Computed values

Formula, Space group, Functional, ⟨m_h*⟩ [m_e]
CaSnO3, #148, "r2SCAN, averaged at 300 K", 3.63
K2MgTa2O7, #166, "r2SCAN, averaged at 300 K", 3.14